initially bare Si(100), with buckled dimers (p(2×2)), after adsorbing 5.1 F per nm², removal of one surface atom as SiF2(g), 1.18 nm² cell by r²SCAN+rVV10 (remark: not checked against measurements; an upper bound) -> removal energy at the easiest site found, with any ligands taken from the surface 4.79 eV
initially bare Si0.5Ge0.5(100), with buckled dimers (p(2×2)), after adsorbing 0.8 HCl per nm², removal of one surface atom as GeH(g), 1.23 nm² cell by HSE06//r²SCAN+rVV10 (remark: not checked against measurements; an upper bound; one random arrangement of the alloy) -> removal energy at the easiest site found, with any ligands taken from the surface 5.79 eV
H-covered Cu(111) at a coverage of 6.1 H atoms/nm², starting from the clean surface, removal of one surface atom as Cu(g), 0.66 nm² cell by rev-vdW-DF2//r²SCAN+rVV10 (remark: not checked against measurements; an upper bound) -> removal energy at the easiest site found, with any ligands taken from the surface 4.38 eV
initially clean amorphous InGaZnO4 with 6.0 O atoms per nm² each replaced by 2 F, removal of one surface atom as ZnF2(g), 1.16 nm² cell by rev-vdW-DF2//r²SCAN+rVV10 (remark: not checked against measurements; an upper bound; one patch of a glass that a learned potential made) -> removal energy at the easiest site found, with any ligands taken from the surface 2.93 eV
amorphous Al2O3 with 2.7 HCl nm⁻² adsorbed on the clean surface, removal of one surface atom as AlCl3(g), 1.11 nm² cell by rev-vdW-DF2//r²SCAN+rVV10 (remark: not checked against measurements; a rebuilt layer, which a real surface needn't reach; an upper bound; one patch of a glass that a learned potential made) -> removal energy at the easiest site found, with any ligands taken from the surface 6.90 eV
reorganized amorphous Si3N4 surface with NH2 and NH terminations after HCl adsorption to a coverage of 3.4 nm⁻², removal of one surface atom as NH3(g), 1.16 nm² cell by RPBE//r²SCAN+rVV10 (remark: not checked against measurements; a rebuilt layer, which a real surface needn't reach; an upper bound; one patch of a glass that a learned potential made) -> removal energy at the easiest site found, with any ligands taken from the surface 0.00 eV
F-covered Mo(110) at a coverage of 28.6 F atoms/nm², starting from the clean surface, removal of one surface atom as MoF4(g), 0.84 nm² cell by RPBE//r²SCAN+rVV10 (remark: not checked against measurements; a rebuilt layer, which a real surface needn't reach; an upper bound) -> removal energy at the easiest site found, with any ligands taken from the surface 0.80 eV
rearranged clean β-Ga2O3(010) + 10.2 H(ads) per nm², removal of one surface atom as H2O(g), 1.37 nm² cell by rev-vdW-DF2//r²SCAN+rVV10 (remark: not checked against measurements; a rebuilt layer, which a real surface needn't reach; an upper bound) -> removal energy at the easiest site found, with any ligands taken from the surface 1.62 eV
initially clean wurtzite ZnO(10-10) surface after adsorption of 1.5 HCl molecules per nm², removal of one surface atom as ZnCl2(g), 1.34 nm² cell by rev-vdW-DF2//r²SCAN+rVV10 (remark: not checked against measurements; an upper bound) -> removal energy at the easiest site found, with any ligands taken from the surface 3.13 eV
initially clean monoclinic HfO2(-111) with 5.3 HBr per nm² adsorbed, removal of one surface atom as H2O(g), 1.31 nm² cell by HSE06//r²SCAN+rVV10 (remark: not checked against measurements; a rebuilt layer, which a real surface needn't reach; an upper bound) -> removal energy at the easiest site found, with any ligands taken from the surface 1.12 eV
initially bare Ge(100), with buckled dimers (p(2×2)), after adsorbing 9.4 H per nm², removal of one surface atom as GeH4(g), 1.28 nm² cell by r²SCAN+rVV10 (remark: not checked against measurements; a rebuilt layer, which a real surface needn't reach; an upper bound) -> removal energy at the easiest site found, with any ligands taken from the surface 3.60 eV
H-covered Pd(111) at a coverage of 7.6 H atoms/nm², starting from the clean surface, removal of one surface atom as Pd(g), 0.79 nm² cell by RPBE//r²SCAN+rVV10 (remark: not checked against measurements; an upper bound; its electronic state is in doubt; r2SCAN+rVV10's magnetism here may be an artefact) -> removal energy at the easiest site found, with any ligands taken from the surface 3.85 eV
monolayer MoS2, after replacing 5.7 S per nm² by Cl, removal of one surface atom as SCl2(g), 1.40 nm² cell by rev-vdW-DF2//r²SCAN+rVV10 (remark: not checked against measurements; a rebuilt layer, which a real surface needn't reach; an upper bound) -> removal energy at the easiest site found, with any ligands taken from the surface 7.66 eV
Cl-covered Ru(0001) at a coverage of 5.3 Cl atoms/nm², starting from the clean surface, removal of one surface atom as RuCl4(g), 0.76 nm² cell by RPBE//r²SCAN+rVV10 (remark: not checked against measurements; an upper bound) -> removal energy at the easiest site found, with any ligands taken from the surface 7.74 eV
SiO2(101) (α-cristobalite, 4.9 single silanols per nm² as prepared) after adsorption of HF to a coverage of 1.2 per nm², removal of one surface atom as H2O(g), 1.63 nm² cell by HSE06//r²SCAN+rVV10 (remark: not checked against measurements; an upper bound) -> removal energy at the easiest site found, with any ligands taken from the surface 0.58 eV
initially bare Al(100), after adsorbing 3.1 O per nm², removal of one surface atom as AlO(g), 1.27 nm² cell by rev-vdW-DF2//r²SCAN+rVV10 (remark: not checked against measurements; a rebuilt layer, which a real surface needn't reach; an upper bound) -> removal energy at the easiest site found, with any ligands taken from the surface 5.87 eV
initially bare anatase TiO2(101), after adsorbing 7.8 HBr per nm², removal of one surface atom as TiBr4(g), 1.16 nm² cell by HSE06//r²SCAN+rVV10 (remark: not checked against measurements; a rebuilt layer, which a real surface needn't reach; an upper bound) -> removal energy at the easiest site found, with any ligands taken from the surface 1.91 eV
initially bare TiN(100), after adsorbing 8.4 H per nm², removal of one surface atom as NH3(g), 0.71 nm² cell by rev-vdW-DF2//r²SCAN+rVV10 (remark: not checked against measurements; a rebuilt layer, which a real surface needn't reach; an upper bound) -> removal energy at the easiest site found, with any ligands taken from the surface 1.38 eV
initially clean InP(110) after adsorption of 16.3 F atoms per nm², removal of one surface atom as InF3(g), 1.47 nm² cell by HSE06//r²SCAN+rVV10 (remark: not checked against measurements; a rebuilt layer, which a real surface needn't reach; an upper bound) -> removal energy at the easiest site found, with any ligands taken from the surface 2.92 eV
initially bare AlN(10-10) surface at HF coverage of 4.3 nm⁻², removal of one surface atom as NH3(g), 0.93 nm² cell by r²SCAN+rVV10 (remark: not checked against measurements; an upper bound) -> removal energy at the easiest site found, with any ligands taken from the surface 6.66 eV
initially bare GaN(10-10) surface at HCl coverage of 4.1 nm⁻², removal of one surface atom as GaCl3(g), 0.99 nm² cell by HSE06//r²SCAN+rVV10 (remark: not checked against measurements; an upper bound) -> removal energy at the easiest site found, with any ligands taken from the surface 5.89 eV